Calculations on a (010)-oriented surface of In2Se3 (No. 9) (In-terminated, with Se beneath, from the bulk band edges) with HSE yield an electron affinity of 5.22 eV. Experiment gives In2Se3 (α) an electron affinity of 3.6 eV (nanostructure, 57 nm thick nanosheet).